Simulation summary

A surface Al atom (bonded to 5 O; 1.3 Å below the adsorbate-free surface's top heavy atom) beside the adsorbed product of the step OH* + MeSO3H → O3SMe* + H2O on hydroxyl-covered (0001) face of alpha-Al2O3 bearing 15.3 bridged OH groups per square nanometre (coverage 0.73 × 10¹⁴ cm⁻²) was studied in HSE06 ΔSCF on r2SCAN+rVV10 geometries (remark: its lab check passed, but had no case like this; the product may have lower forms), where its ΔE_B(Al 2p3/2) relative to the substrate line equals 0.55 eV.